First-principles data

optB86b-vdW predicts that Co3Cu6TiZr2 (Fmmm) (+1.6% (001) biaxial strain) has a density of states within about 0.4 eV of the Fermi energy of 0.379 states/eV per atom. DFT-HSE06 gives Br2KTl (R-3m) a formation energy from the elements of -1.5 eV atom⁻¹. DFT (LDA) predicts that L12 Pd3Ti (+2.4% (111) biaxial strain) (remark: doubtful: the average over energy may be far from the value at the Fermi level itself, and can even change the other way) has a density of states within about 0.2 eV of the Fermi energy of 0.592 states/eV per atom and a ⟨v_F⟩ of 2.078 10⁵ m/s. DFT-r2SCAN gives Nb4TiC3 (P63/mmc) (at 16 GPa) a lattice parameter a of 3.069 angstrom, a lattice constant c of 24.45 angstrom, a mass per unit volume of 7.585 g/cm^3, a mean distance to the closest neighbouring atom of 2.258 angstrom, a shortest Nb–X distance (X in the first shell) of 2.140 angstrom and a longest Nb bond length in the first coordination shell of 2.203 angstrom. GAM predicts that Cd2Pb2S5Sn (I4mm) (-1% (110) biaxial strain) has a theoretical direct band gap of 0.984 eV. PET-OMAD-S (machine-learned potential) predicts that Cd2Sn2STe3 (P4/mmm) has a formation energy from the elements of -0.3 eV atom⁻¹. DFT-r2SCAN gives LN-type O3SnZn (+1.5% (11-20) biaxial strain) a V/N of 11 A^3/atom. MEAM (force field) gives Fe2Mn3Ni2 (R3m) a V/N of 12 A^3/atom. DFT-PBEsol gives Rb2LiAuH6 (I4/mmm) a theoretical band gap of 2.2 eV. DFT-PBEsol predicts that LaOS (Cmce) (+2.4% [100]/[001] shear strain) has a mean distance to the closest neighbouring atom of 2.278 angstrom, a shortest O–X distance (X in the first shell) of 2.363 angstrom and a longest O bond length in the first coordination shell of 2.405 angstrom. DFT-r2SCAN predicts that NbSi2Zr3 (Cmcm) has a density of states within about 0.4 eV of the Fermi energy of 0.449 states/eV per atom. DFT-PBEsol predicts that Y2InGa2P5 (I4mm) has a V/N of 20 A^3/atom. DFT-PBEsol gives Br3PbTl (Pnma) a directionally averaged hole effective mass (harmonic mean) of 0.651 m0. MACE-MPA-0 (machine-learned potential) gives Al2Cr2N5V (R3m) a formation energy from the elements of -0.9 eV atom⁻¹. PET-MAD-S 1.6 (machine-learned potential) predicts that Zn2HgS2Te (Cm) has a formation energy from the elements of -0.6 eV atom⁻¹. SevenNet-0 (machine-learned potential) predicts that In4C3 (R-3m) has a V/N of 17 A^3/atom. rVV10 predicts that C14H8N2 (P2_1) (remark: doubtful: this method may have relaxed the cell to another structure than the given one) has a CBM effective mass of 2.25 m0. r²SCAN+D3(BJ) predicts that C10H6S2 (P-1) has a CBM effective mass of 1.48 m0. DFT-PBEsol gives LaNi2O4 (I41/a) a formation energy from the elements of -1.8 eV atom⁻¹. DFT-r2SCAN gives MgO6TaTi2 (R3) a density of states within about 0.2 eV of the Fermi energy of 0.428 states/eV per atom. MACE-MPA-0+D3(BJ) (machine-learned potential) predicts that Be2Hg3S5 (R3m) (remark: without LO-TO splitting) has a highest-frequency Γ mode without LO–TO splitting of 592 cm⁻¹. DFT (LDA) predicts that AsMnS4 (C2/m) (ferromagnetic alignment) has a theoretical band gap of 0.0 eV. PET-OMat-S (machine-learned potential) predicts that ordered PbS0.5Te0.5 (Cmmm) has a V/N of 31 A^3/atom. DFT-r2SCAN predicts that HgNa2Se4Sn (I-42m) has a formation energy from the elements of -0.7 eV atom⁻¹. BEEF-vdW predicts that AlGa2NiPd2Ti3 (Amm2) has a density of states within about 0.2 eV of the Fermi energy of 0.699 states/eV per atom. DFT-PBEsol predicts that ordered Sn0.5Si6.5Pb (P-42m) (fixed SnGe2Si13 cell) has an elastic stiffness c44 of 50.36 GPa, a Hill-averaged Poisson ratio of 0.324, a longitudinal sound speed in the polycrystalline material of 6.027 km s⁻¹, a shear sound speed (polycrystalline) of 3.078 km s⁻¹ and a θ_D^el of 371.5 K. DFT-HSE06 gives CrN7Ti5Zr (R3m) a maximum spin magnetic moment on a single atom of 2.411 μB. optPBE-vdW gives Al4NP2Sb (Pm) (fixed Ga4NP2Sb cell) a density of states within about 0.2 eV of the Fermi energy of 0.140 states/eV per atom. DFT-r2SCAN predicts that CdI6K2Sn (R3) (+1% (0001) biaxial strain) has a V/N of 43 A^3/atom. DFT-r2SCAN gives AuIn5Ni3Sn3 (Cm) a formation energy from the elements of -0.2 eV atom⁻¹. MS-PBEl predicts that BGa4N2P3 (R3m) (remark: doubtful: it includes the strain energy of another functional's geometry) has a formation energy from the elements of 0.2 eV atom⁻¹. HSE06@PBE predicts that ordered Ga0.5Al0.5Se0.75S0.25 (P3m1) has a theoretical direct band gap of 2.264 eV.